When an Ir_Hf center in monoclinic HfO₂ (total magnetic moment 1 μB for q = 0 and 0 μB for q = -1) is calculated with DD-r²SCAN (remark: such values missed their lab check), the vertical emission energy for recombination of a conduction band electron with the defect in charge state 0 is 2.65 eV and the vertical photoionization energy for electron emission from charge state -1 is 4.42 eV.

When a pair of neutral P and Se atoms in vacuum (lowest electronic state found, head-on collision, vs. center-of-mass energy) is calculated with scalar-relativistic Hartree-Fock (remark: not checked against measurements), the distance of closest approach at 1 eV is 1.710 Å, the distance of closest approach at 3 eV is 1.629 Å, the distance of closest approach at 10 eV is 1.471 Å, the distance of closest approach at 30 eV is 1.265 Å, the distance of closest approach at 100 eV is 0.982 Å and the distance of closest approach at 300 eV is 0.725 Å.

We ran ωB97M-V//PBE0-D3(BJ) on the gas-phase reaction Ru(acac)3 + H2 → RuH(acac)2 + Hacac (acac: acetylacetonato) (remark: not checked against measurements; oxidative addition wasn't searched) and found that its ΔH^‡ at 298 K for one step, referenced to isolated reactants is 110.5 kJ/mol, its single-step activation free energy from separated reactants at 298 K and 1 bar is 142 kJ/mol, its single-step activation free energy from separated reactants at 500 K and 1 bar is 165 kJ/mol and its single-step activation free energy from separated reactants at 700 K and 1 bar is 190 kJ/mol.

We ran r²SCAN-D4//ωB97X-D3(BJ) on gaseous ZrH3⁻ (triplet, anion of: zirconium trihydride) (remark: the singlet is spin-contaminated, so the true gap may differ much; a ground state's spin is unsure) and found that its singlet–triplet electronic energy gap (E_S − E_T) is 0.04 eV.

We ran optB88-vdW//rev-vdW-DF2 on surface-bound HI on silicon-terminated NiSi₂(111) (remark: the same calculation in rev-vdW-DF2 missed its lab check; some starts fell apart, so it may be short-lived) and found that its binding energy to the surface (negative if bound) is -0.32 eV.

When an O atom (neighbours In at 2.04 Å (which has 6 O), In at 2.06 Å (5 O), In at 2.07 Å (3 O); 3.63 Å from the defect) at an O vacancy (charge 0; the missing O was bonded to 4 In; nearest metals In at 1.8 Å, In at 2.2 Å, In at 2.3 Å, In at 2.4 Å and Ga at 3.6 Å) in amorphous In-Ga oxide (In:Ga = 3:1) (1 eV broadening, energy scale calibrated to ZnO's measured peak) is calculated with r²SCAN with a full core hole (remark: not checked against measurements; a learned potential made the glass), the X-ray absorption cross-section σ at O K-edge peak 1 of 4 is 0.82 Mb, the oxygen K-edge photoabsorption cross section at peak 2 of 4 is 0.83 Mb, the σ_peak (O K-edge XAS, peak 3 of 4) is 0.63 Mb and the absolute height of the 4th of 4 oxygen K-edge XAS peaks is 0.44 Mb.

We ran LAK on r²SCAN geometries on an O atom (bonded to 2 In and 1 Ga; 3.93 Å from the defect) at interstitial H (charge -1; as H on metal; nearest metals Zn at 1.6 Å, Zn at 1.7 Å, In at 3.2 Å, In at 3.2 Å and Ga at 3.3 Å) in amorphous InGaZnO4 (remark: such values missed their lab check; a learned potential made the glass; usually not the lowest form at this charge) and found that its NQCC C_Q for ¹⁷O is 4.11 MHz.

When the etch step (*Si)3Si(CH3) + HF(g) → (*Si)2SiF(CH3) + *SiH (HF breaking the Si-Si back bond) on Si(111) surface with each topmost Si atom capped by a single CH₃ (computational cell spanning 1.15 nm² in the surface plane) is calculated with RPBE//r²SCAN+rVV10 (remark: r2SCAN+rVV10 missed its lab check on barriers; a lower path may exist), the activation barrier relative to the adsorbed reactants is 2.76 eV, the transition state energy E_TS referenced to the free reactants is 2.74 eV and the reverse activation barrier is 1.96 eV.

When *CCHCCHO → *CCHCCO + *H over Ru(10-11) is calculated with r²SCAN+rVV10//rev-vdW-DF2 (remark: not checked against measurements), the energy of reaction with all species adsorbed separately is -0.15 eV.

We ran r²SCAN+rVV10 on O-deficient orthorhombic Pca2_1 Hf₀.₅Zr₀.₅O₂ with uncompensated vacancies on 1.56% of the O sites (in-plane lattice fixed to the polar phase's (001) plane at -2% biaxial strain, most stable orientation of this phase, one Hf₁₆Zr₁₆O₆₃ special quasirandom structure) (remark: not checked against measurements) and found that its shortest pseudocubic lattice parameter is 4.939 Å, its intermediate pseudocubic lattice parameter is 5.144 Å and its maximum pseudocubic lattice parameter is 5.265 Å.

We ran r²SCAN ΔSCF on r²SCAN+rVV10 geometries on a C atom (in C6H18HfN3; bonded to 3 H and N; one of 6 alike) of the adsorbed product of the step N-H* + Hf(NMe2)4 → N-Hf(NMe2)3* + HNMe2 on AlN(10-10) with one NH₂ on each surface Al atom and one H on each surface N atom (adsorbate coverage of 1.08 per nm²) (remark: its lab check passed, but had no case like this; the product may have lower forms) and found that its E_B(C 1s) (adsorbate-free surface E_vac = 0, calibrated to one experimental line) is 289.44 eV.

We ran rev-vdW-DF2//r²SCAN+rVV10 on the reaction Cl* + H* → HCl(g) (recombinative desorption) at an adatom and the nearest rest atom (N-H and Ga-Cl) on GaN(0001)-2x2 (N adatoms, otherwise H-covered) (cell cross-section 1.05 nm² parallel to the surface) (remark: not checked against measurements) and found that its overall reaction energy, products separated is 4.23 eV.

We ran rev-vdW-DF2 on the dissociation of SiF₄* into SiF₃* and F* on the Si-terminated (112) surface of tetragonal MoSi₂ precovered with 14.5 F atoms/nm² (1.24 nm² of surface per periodic cell) (remark: this method missed its lab check on clean surfaces' barriers; the surface itself rearranges; the layer rearranges into a higher form than its reference, and a lower one may exist; an adsorbed state may be short-lived; the layer has a lower arrangement that the search missed; counts from the reactant's rearranged layer; the top may be too high, as its layer is in a higher form than the reactant's; may include a further rebuilding of the surface; only an estimate, as no saddle converged) and found that its reverse activation energy relative to the separately adsorbed products is 2.26 eV.

We ran GGA-PBEsol on a single Rh adatom on Rh(111) under 3% biaxial compressive strain and found that its d_TS(ad–Rh), shortest, lowest-barrier hop is 2.40 Å, its h_TS of the easiest hop (zero at the clean surface's outermost atom) is 1.96 Å, its Bader charge at the saddle point of the lowest-barrier hop is 0.03 e and its absolute Hirshfeld spin moment of the adatom at the saddle point of the easiest hop is 0.00 Bohr magnetons.

We ran r²SCAN+rVV10 on the oxygen vacancy (V_O) close to the interface of arsenic-terminated In₀.₅Ga₀.₅As(001) with Al₂O₃ (1.0 Å into the amorphous Al2O3 from interface 1, the upper As-terminated (001) face of In0.5Ga0.5As against Al2O3, total charge 0, reaction: the O vacancy + H2 → 2 H on its cations) (remark: one path at one site in one model; not checked against measurements) and found that its forward activation energy is 0.52 eV.

We ran HSE06-D3(BJ)//r²SCAN+rVV10 on the reaction GeH4(g) → GeH3* + H* (dissociative adsorption) at the two atoms of one dimer (bare Si and bare Si) on clean silicon (001) 2×1 surface with one gallium atom in the nearest like top-layer site not bonded to the site (cell cross-section 2.36 nm² parallel to the surface) (remark: r2SCAN+rVV10 missed its lab check on barriers) and found that its activation barrier relative to the adsorbed state is 0.41 eV, its relative energy of the transition state (zero = separated reactants) is -0.14 eV, its barrier for the reverse reaction is 2.35 eV and its overall kinetic barrier (largest cumulative energy climb between any state and a later one) is 0.41 eV.

When GaMe3 adsorbed on β-Si3N4(0001) with 6.0 F and 6.0 NH per nm² (coverage 0.67 per nm², intact) is calculated with RPBE-D3//r²SCAN+rVV10 (remark: not checked against measurements), the ΔE_ads (negative means binding) is -0.46 eV.

We ran RPBE//rev-vdW-DF2 on N(CH₃)₃* → CH₃N(CH₂)CH₃* + H* on the Al-terminated θ-CuAl₂(001) surface and found that its activation energy from the adsorbed reactant is 1.57 eV and its transition-state energy relative to the gas-phase reactant is 1.36 eV.

When the jump of one host Lu atom into a neighboring Lu vacancy in LuSi in Cmcm (3.58 Å jump with fractional vector -0.5, 0.22, -0.5) is calculated with r2SCAN meta-GGA (remark: not checked against measurements), the forward hop barrier is 2.29 eV.

We ran r²SCAN+rVV10 on an adatom of Au on the S face on free-standing monolayer MoSSe (Janus 2H) and found that its charge state with the lowest formation energy at midgap E_F is 0.00 e.

When an antiparallel bilayer of SnS2 sliding from AbC AcB to AbC BaC stacking (at +4% biaxial strain, sites lettered from the bottom, anions in capitals) is calculated with rev-vdW-DF2 (remark: not checked against measurements; sensitive to the choice of valence shells), the interlayer binding energy per unit area is 17.15 meV Å⁻², the barrier height along the sliding path is 26.13 meV per unit cell, the areal sliding energy barrier is 2.064 meV Å⁻² and the maximum interlayer shear stress is 473 MPa.

When the 180° wall between polar domains on the (11-20) plane of wurtzite SiC (armchair inversion domain wall, biaxial strain of +4% normal to the polar axis) is calculated with HSE06 on r²SCAN+rVV10 geometries (remark: not checked against measurements), the areal energy density of the domain wall is 444 mJ/m² and the DW migration barrier (whole wall, one step) is 511.1 mJ/m².

We ran PBEsol ΔSCF on r²SCAN+rVV10 geometries on a Hf atom (bonded to 4 Cl and H) of intact adsorbed HfCl4 on H-terminated Si₀.₅Ge₀.₅(100)-(2×1) (one H per dimer atom) (adsorbate coverage of 0.82 per nm²) (remark: its lab check passed, but had no case like this; one random arrangement of the alloy; its calibration, in a metal, may not carry over; less sure, as electrons probably drifted into a level that the hole pulls down; less sure for a transition metal in a compound) and found that its E_B(Hf 4f7/2) (adsorbate-free surface E_vac = 0, calibrated to one experimental line) is 21.91 eV.

We ran LAK on V_O in W(110)/a-HfO₂/W(110) (at interface 1, 1.2 Å away from the last atomic plane of the electrode, bonded to 1×Hf and 3×W, 8.8×10¹³ cm⁻²) (remark: one site in one model; not checked against measurements) and found that its defect formation energy, E_F set by the metal electrode, μ from the total energy of the O₂ molecule is 4.07 eV, its energy to transfer this site's O into an inner interstitial site of the electrode (negative if energetically favourable) is 4.73 eV and its energy to move O from this site to the nearer interface (negative if favorable) is -0.23 eV.